formula; symmetry; case; functional; remark; result
Na₃GaI₄; I4/mmm, No. 139; -; HSE12; -; electron effective mass m* 0.30 m_0
silicon phosphide (SiP); R3m, No. 160; freestanding sheet, 2 layers; HSE06+D3; -; ionization potential 6.01 eV
Pd₂Cu₃; C2/m, No. 12; -; HSE12s; -; electronic density of states near the Fermi level (within about 0.4 eV) 0.201 states/eV per atom
FePdAl₂; P4/mmm, No. 123; -; DFT (PBEsol); -; "electronic density of states near the Fermi level (within about 0.2 eV) 0.292 states/eV per atom; avg. Fermi velocity v_F 4.757 10⁵ m/s"
ordered In₀.₂₅Al₀.₇₅As; I2₁2₁2₁, No. 24; -; optB86b-vdW; -; "theoretical largest gap near E_F 1.284 eV; theoretical energy gap between occupied and unoccupied states 1.284 eV"
Ba₂SeH₂; P-3m1, No. 164; (10-11) slab, 6.9 Å film; hybrid DFT (HSE06); -; specific surface energy 0.67 J m-2
LaAuAl; Imm2; (100) surface, 4.6 Å film; DFT (r2SCAN); -; electronic density of states near the Fermi level (within about 0.2 eV) 0.797 states/eV per atom
RhCo₃Al₄; P4/mmm, No. 123; neutral cobalt vacancy (site 1 of 2), 32-atom cell; DFT (r2SCAN); -; maximum local spin moment 0.596 μB
ordered Sn₀.₂₅Si₁.₂₅Ge₀.₅C; Pmm2, No. 25; neutral carbon vacancy (site 1 of 4), 48-atom cell, from the pure elements; SevenNet-0 (machine-learned potential); doubtful: it relaxed to a cell whose proportions differ from the given one's by over 8%; defect formation energy 1.03 eV
Nb₄O₅; P4₂/nmc, No. 137; tin atom occupying a niobium lattice site, 1 in 16; DFT (PBEsol); -; ΔE_sub 2.97 eV
4Hc-tantalum diselenide; P6₃mc, No. 186; silver atom occupying a tantalum lattice site (site 1 of 2), 1 in 12; HSE06+D3(BJ); -; ΔE_sub 4.17 eV
Mg₃Zn₃S₅Se; Cm, No. 8; neutral sulfur vacancy (site 2 of 3), 36-atom cell; hybrid DFT (HSE06); -; "theoretical largest gap near E_F 2.961 eV; theoretical energy gap between occupied and unoccupied states 2.961 eV"
SnZnS₂; -; copper atom occupying a zinc lattice site in a sheet, 1 in 8; AM05; -; "net spin magnetic moment per cell 0.991 μB; maximum local spin moment 0.186 μB"
MgSc5Ni4; P4/mmm; -; r2SCAN+rVV10; -; electronic density of states near the Fermi level (within about 0.2 eV) 0.690 states/eV per atom
Cs₂PbSn₂Te₄; C2/m, No. 12; neutral tin-on-tellurium antisite defect (5-fold site), 27-atom cell; DFT (LDA); doubtful: the moment doesn't fit the electron count, so bands are partly filled on this k-mesh; theoretical energy gap between occupied and unoccupied states 0.000 eV
lanthanum diantimonide (LaSb₂); P4/nmm, No. 129; (100) slab, 4.5 Å film; DFT (PBEsol); doubtful; electronic density of states near the Fermi level (within about 0.2 eV) 0.468 states/eV per atom